According to transition-state theory on rev-vdW-DF2//r2SCAN+rVV10, the reaction 2 N (adatoms) → N2(g) (desorption of a group V dimer) at two adatoms in neighbouring hollows (bare N and bare N) on clean GaN(0001) with N adatoms, strained by −1.5% in its plane (not counting the cost of moving one adatom there from the 2×2 pattern, 1.02 nm² cell) (remark: not checked against measurements; a spin crossing wasn't calculated; a structure isn't fully relaxed; its electronic state is in doubt; the forward barrier counts from a state in which a bond has already changed; the path was followed in a higher electronic state) has a log10 of the rate constant of crossing the barrier in s⁻¹ (from an intermediate, 700 °C) of -0.2, a log10 of the rate constant of crossing the barrier in s⁻¹ (from an intermediate, 900 °C) of 2.2 and a log10 of the rate constant of crossing the barrier in s⁻¹ (from an intermediate, 1100 °C) of 4.0.
At the r2SCAN ΔSCF on r2SCAN+rVV10 geometries level, a surface Hf atom (bonded to 5 O and F, and to O of the adsorbate; 3.3 Å below the adsorbate-free surface's top heavy atom) beside intact adsorbed hexafluoroacetylacetone (enol) on HfO2 (amorphous, 6.7 surface F per nm²) (θ = 0.84 nm⁻²) (remark: its lab check passed, but had no case like this; one small patch, and a learned potential made the glass; the surface is metastable, as it has a lower form; a bond of the surface opens; less sure for a transition metal in a compound) shows a core-level Hf 4f7/2 binding-energy shift (relative to the substrate's own line) of 0.52 eV, an initial-state part of the Hf 4f7/2 shift (relative to the substrate's own line) of 0.38 eV and a final-state (screening) part of the Hf 4f7/2 shift (relative to the substrate's own line) of 0.14 eV.
At the ωB97M-V/SMD//B3LYP-D4 level, the second transition state in the aqueous cleavage of the Si-O bond of Si(CH3)2(OH)-OSiH3 (a cluster model of a low-k organosilicate) by water (helped by NH3) (3 further explicit waters, etchant at 1 mol/L, associative path; at this point: Si-O breaks) shows a Si-O Wiberg bond order (bond to the leaving group) of 0.26, an intrinsic atomic orbital charge on the central Si of 1.67 e and an intrinsic atomic orbital charge on the leaving O of -1.04 e.
According to PW6B95-D3(BJ)//ωB97X-D3(BJ), the reaction of Sn(CH3)4 with HCOOH to form Sn(HCOO)(CH3)3 and CH4 in the gas phase has a reaction enthalpy at 298 K of -98.4 kJ/mol.
At the r²SCAN level, an additional O atom in a-Ni60Nb40 (multi-cell average, minimum-energy site) (remark: a most stable site has a host atom moved to another place, and a lower one may have been missed; a learned potential made the glass) shows a distance from O to the nearest host atom of 2.08 Å and a coordination number of O of 5.3.
According to HISS + one-dimensional multiphonon theory with HSE06 coupling, a gallium-for-germanium substitution in rutile GeO2 in P4_2/mnm, No. 136 (net spin moment: 1 μB for charge 0, 0 μB for charge -1) (remark: from an extrapolated curve; near or past the s-wave limit, so it only shows fast capture; such values missed their lab check badly, and real capture can be far faster) has a direct multiphonon capture cross-section at 300 K (hole capture at charge -1) of 3.7e-13 cm².
At the ωB97M-V/SMD//B3LYP-D4 level, the fifth transition state in the aqueous cleavage of the Si-N bond of Si(CH3)(NH2)2-NHSiH3 (a cluster model of SiCN) by two HF (3 further explicit waters, etchant at 1 mol/L, its parts already together, associative path; at this point: H transfer) shows a Si-N Wiberg bond order (bond to the leaving group) of 0.41, an intrinsic atomic orbital charge on the central Si of 1.73 e and an intrinsic atomic orbital charge on the leaving N of -0.93 e.
At the r2SCAN on HSE06 geometries level, a magnesium-for-boron substitution in c-BN (charge 0, spin 1/2, about C3v symmetry, nucleus: B with 4 N at 1.50 to 1.59 Å, 3.23 Å from the atom with the most spin, mean of 6 alike) (remark: in a test radical the isotropic part was over 25% off the all-electron value) shows an isotropic ¹¹B hyperfine coupling a of -2.28 MHz and an axial ¹¹B hyperfine coupling b (A∥ = a + 2b) of 0.28 MHz.
According to r²SCAN, S diffusion along the coincidence interface of Cu(111) with C-terminated 3C-SiC(-1-1-1) (coincidence-site match of 13:9 surface cells, θ = 13.9°, SiC strain -1.4%, -1.4%) (remark: this method missed its lab check; an idealized interface; may depend on the cell's width) has an activation energy including any defect formation (along [-101]) of 2.04 eV, an activation energy including any defect formation (along [1-21]) of 2.04 eV, an activation energy in the easiest direction minus the bulk's of 0.56 eV and an activation energy in the easiest direction minus the bulk's, plus the segregation energy of -0.47 eV.
At the r²SCAN level, substitutional Cl on an Al site at the metastable Al-terminated θ-CuAl2(001)/N-terminated WC-type TaN(0001) coincidence interface (1 solute per 1.08 nm², 3:15 surface unit cell match, twist angle 15°, TaN strain 0.1% and -3.7%) (remark: not checked against measurements; an idealized interface, with no sites tried inside the TaN; the clean interface may be only metastable; may depend strongly on the coverage; a lower structure may exist; the solute relaxes over 1 Å off that site) shows a segregation energy from a substitutional site in bulk CuAl2 (negative if bound) (most stable site) of -0.97 eV.
According to ωB97M-V/SMD//B3LYP-D4, Si-O bond breaking by H3PO4(aq) in SiO2 modeled as a SiF3-OSiH3 cluster (6 additional explicit water molecules, 1 M etchant, associative mechanism) (remark: this method missed its lab check) has a Gibbs energy of the third intermediate relative to the separated reactants (adduct, 25 °C) of 19.3 kJ/mol, a Gibbs energy of the fourth transition state relative to the separated reactants (Si-O breaks, 25 °C) of 42.0 kJ/mol and a Gibbs energy of the product complex relative to the separated reactants (25 °C) of 29.1 kJ/mol.
According to LAK ΔSCF on r2SCAN geometries, an In atom (with a share of the trapped electrons; neighbours O at 2.13, 2.18, 2.18 and 2.31 Å; nearest metal In at 2.78 Å; 2.52 Å from the defect) at interstitial H (charge -1; as a hydroxyl; nearest metals In at 2.5 Å, In at 2.5 Å, In at 2.7 Å, Zn at 2.8 Å and In at 2.9 Å) in amorphous In-Zn oxide (In:Zn = 1:1) (remark: not checked against measurements; a learned potential made the glass; it may ionize in a larger cell; metals trap two of the electrons, and in HSE06 such forms are almost never as stable as charge +1; without the cell's charged background, about 0.2 eV higher per unit of positive charge) has a core-level In 3d binding-energy shift (relative to its element's mean in the defect-free film) of -0.44 eV.